First-principles data

Cl$_4$Cs$_2$F$_2$Ru in I4/mmm / r2SCAN+rVV10 / EFG V$_{zz}$ (Cs) -5.71 ×10²¹ V/m² / (V$_{xx}$ − V$_{yy}$)/V$_{zz}$ at the Cs site 0.00 / Cs quadrupolar coupling magnitude 0.473 MHz / highest Cs NQR frequency 0.101 MHz / EFG V$_{zz}$ (Ru) 16.4 ×10²¹ V/m² / (V$_{xx}$ − V$_{yy}$)/V$_{zz}$ at the Ru site 0.00
B$_4$IrRu$_4$Y$_2$ in Fmmm / DFT (r2SCAN) / ΔE$_f$ -0.62 eV per atom
tetragonal EuO$_4$V in I4$_1$/amd / r2SCAN shifted to the HSE06 gap / n$_∞$ 1.96 / high-frequency relative permittivity 3.85 / refractive index at 589 nm 2.00 / static electronic birefringence 0.180 / optical anisotropy Δn (589 nm) 0.206 / Abbe value 28
Y3PdTe2 in C2/m / r2SCAN+rVV10 / Y 4d electron count per atom (filled states) 2.0 / normalized first moment of the occupied Y 4d projected density of states about E$_F$ -2.67 eV / Pd 4d electron count per atom (filled states) 9.2 / normalized first moment of the occupied Pd 4d projected density of states about E$_F$ -3.65 eV / Te 5s electron count per atom (filled states) 1.6 / normalized first moment of the occupied Te 5s projected density of states about E$_F$ -12.30 eV
Pd3PtIn2 in Cmmm / DFT (r2SCAN) / ΔE$_f$ -0.52 eV per atom
MgNi$_6$Si$_6$ in P6/mmm / DFT (r2SCAN) / Drude plasma energy ħΩ_p 4.02 eV / Fermi-surface rms average of v$_F$ 4.63 ×10⁵ m/s / ρ$_0$ × λ 15.0 ×10⁻¹⁶ Ω m² / lowest free-carrier plasma energy 3.01 eV / largest intraband plasma frequency 5.53 eV / resistivity × MFP along the best axis 8.37 ×10⁻¹⁶ Ω m²
AgMg$_3$Pt$_2$ in P4/mmm / DFT (r2SCAN) (remark: metallic, and in good metals electrons carry most of the heat) / Wiedemann–Franz electronic thermal conductivity at 300 K 160 W/(m K) / Pugh's ductility index (B/G) 2.30 / compressional wave velocity 4.08 km/s / S-wave velocity V$_S$ 2.14 km/s / mean sound velocity v$_m$ 2.39 km/s / Debye temperature (Θ$_D$) 281 K / glass limit of κ$_{lat}$ 0.72 W/(m K)
Mn$_2$MoO$_6$ in P4$_2$/mnm / r2SCAN+U / nearest-neighbour Mn–O distance 1.93 Å / nearest-neighbour Mo–O distance 1.94 Å
FeNi4Al5 in P4/mmm / DFT (r2SCAN) / ΔE$_f$ -0.58 eV per atom
33R-CSi in R3m / DFT (r2SCAN) / calculated minimum vertical gap between the valence and conduction bands 3.54 eV; vs measured: CSi (3C, F-43m): smallest direct gap 6.0 eV (298 K)
Al$_3$Ca$_3$CuSn$_2$ in P-62m / DFT (r2SCAN) / g(E$_F$) 0.25 per eV per atom
Cs$_3$La$_2$NpTe$_6$ in C2/m / r2SCAN+rVV10 / total magnetic moment per atom 0.33 μ_B/atom
KPrO2 in R-3m / DFT (r2SCAN) / bulk modulus K 75 GPa
La2AgAu4Al3 in P-4m2 / DFT (r2SCAN) / bulk modulus K 98 GPa
Sc2Mn3Ru in P63/mmc / DFT (r2SCAN) / volume 16.3 Å^3/atom
Ag$_2$F$_4$O$_2$Ru in C2/m / r2SCAN+rVV10 / elastic tensor component C$_{11}$ 32.0 GPa / elastic tensor component C$_{12}$ 20.0 GPa / elastic tensor component C$_{13}$ 11.4 GPa / elastic tensor component C$_{22}$ 46.6 GPa / elastic tensor component C$_{23}$ 31.9 GPa / elastic tensor component C$_{33}$ 65.9 GPa